First-principles data

| formula | system | method | remark | result |
|---|---|---|---|---|
| wurtzite Al0.75Sc0.25N with Be on 8.33% of the cation sites and O on 8.33% of the anion sites | stress-free, one quasi-random Al32Sc12Be4N44O4 cell, single domain | HSE06 | not checked against measurements | e33 piezoelectric coefficient 2.35 C/m²; e31 piezoelectric coefficient -0.57 C/m²; e15 piezoelectric coefficient -0.22 C/m²; clamped-film piezoelectric coefficient e$_{31}$,f -1.78 C/m² |
| w-GaN:Sc with Sc at 50% of cation sites | (0001) film, biaxial strain ε = +3%, one Ga$_{24}$Sc$_{24}$N$_{48}$ quasirandom cell, no domain walls | r2SCAN+rVV10 | not checked against measurements | e33 piezoelectric coefficient 4.26 C/m²; e31 piezoelectric coefficient -0.65 C/m²; e15 piezoelectric coefficient -0.06 C/m²; clamped-film piezoelectric coefficient e$_{31}$,f -4.78 C/m² |
| selenium-substituted Zn$_{0.67}$Mg$_{0.33}$O in the wurtzite structure at an anion-site concentration of 2.08% | cell and ions relaxed to zero stress, one Zn$_{32}$Mg$_{16}$O$_{47}$Se SQS cell, single ferroelectric domain | r2SCAN+rVV10 | not checked against measurements | e33 piezoelectric coefficient 1.48 C/m²; e31 piezoelectric coefficient -0.64 C/m²; e15 piezoelectric coefficient -0.47 C/m²; clamped-film piezoelectric coefficient e$_{31}$,f -1.47 C/m² |
| Pca2₁ ZrO$_{2}$ with 6.25% Ce on the cation sites | biaxially strained (-1%) (001) film, one Zr$_{30}$Ce$_{2}$O$_{64}$ special quasi-random supercell, monodomain state, direction 1 the long axis and direction 3 the polar axis, with P measured from fluorite | r2SCAN+rVV10 | not checked against measurements | e33 piezoelectric coefficient -1.45 C/m²; e31 piezoelectric coefficient -1.18 C/m²; e32 piezoelectric coefficient -1.91 C/m²; e15 piezoelectric coefficient -0.11 C/m²; e24 piezoelectric coefficient 0.79 C/m² |
| w-GaN:In with In at 16.7% of cation sites | (0001) film, biaxial strain ε = -1%, one Ga$_{40}$In$_{8}$N$_{48}$ quasirandom cell, no domain walls | r²SCAN | not checked against measurements | e33 piezoelectric coefficient 0.71 C/m²; e31 piezoelectric coefficient -0.55 C/m²; e15 piezoelectric coefficient -0.36 C/m²; clamped-film piezoelectric coefficient e$_{31}$,f -0.74 C/m² |
| wurtzite GaN with Sc on 25% of the cation sites | (0001) film at +3% biaxial strain, one quasi-random Ga36Sc12N48 cell, single domain | r2SCAN+rVV10 | not checked against measurements | e33 piezoelectric coefficient 2.37 C/m²; e31 piezoelectric coefficient -0.33 C/m²; e15 piezoelectric coefficient -0.11 C/m²; clamped-film piezoelectric coefficient e$_{31}$,f -1.55 C/m² |
| Hf$_{0.5}$Zr$_{0.5}$O$_{2}$, polar orthorhombic phase (Pca21) | biaxially strained (+3%) (101) film, one Hf$_{16}$Zr$_{16}$O$_{64}$ special quasi-random supercell, monodomain state, direction 1 the long axis and direction 3 the polar axis, with P measured from fluorite | LDA | not checked against measurements; functionals disagree widely | e33 piezoelectric coefficient -1.86 C/m² |
| polar orthorhombic (Pca21) ZrO2 with Al on 3.12% of the cation sites, Ga on 3.12% of the cation sites and compensating vacancies on 1.56% of the O sites | stress-free, one quasi-random Zr30AlGaO63 cell, single domain, axis 1 the long one and 3 along the polarization as counted from fluorite | r²SCAN | not checked against measurements; functionals disagree widely | e33 piezoelectric coefficient -1.18 C/m² |
| wurtzite AlN with Gd on 33.3% of the cation sites | (0001) film at +2% biaxial strain, one quasi-random Al32Gd16N48 cell, single domain | r2SCAN+rVV10 | not checked against measurements | e33 piezoelectric coefficient 2.14 C/m²; e31 piezoelectric coefficient -0.66 C/m²; e15 piezoelectric coefficient -0.31 C/m²; clamped-film piezoelectric coefficient e$_{31}$,f -1.73 C/m² |
| GaN (wurtzite), Be content 12.5% and Sn content 12.5% of cation sites | cell and ions relaxed to zero stress, one Ga$_{36}$Be$_{6}$Sn$_{6}$N$_{48}$ SQS cell, single ferroelectric domain | PBEsol | not checked against measurements | e33 piezoelectric coefficient 0.86 C/m²; e31 piezoelectric coefficient -0.45 C/m²; e15 piezoelectric coefficient -0.29 C/m²; clamped-film piezoelectric coefficient e$_{31}$,f -0.68 C/m² |
| HfO$_{2}$:Ba (Pca2₁, 3.12% cation-site substitution, 1.56% of O sites vacant for charge balance) | biaxially strained (-2%) (001) film, one Hf$_{31}$BaO$_{63}$ special quasi-random supercell, monodomain state, direction 1 the long axis and direction 3 the polar axis, with P measured from fluorite | PBEsol | not checked against measurements | e33 piezoelectric coefficient -0.83 C/m²; e31 piezoelectric coefficient -0.89 C/m²; e32 piezoelectric coefficient -1.57 C/m²; e15 piezoelectric coefficient -0.04 C/m²; e24 piezoelectric coefficient 0.72 C/m² |
| w-ZnO:Cd with Cd at 25% of cation sites | (0001) film, biaxial strain ε = +2%, one Zn$_{36}$Cd$_{12}$O$_{48}$ quasirandom cell, no domain walls | r²SCAN | not checked against measurements | e33 piezoelectric coefficient 1.73 C/m²; e31 piezoelectric coefficient -0.50 C/m²; e15 piezoelectric coefficient -0.43 C/m²; clamped-film piezoelectric coefficient e$_{31}$,f -1.68 C/m² |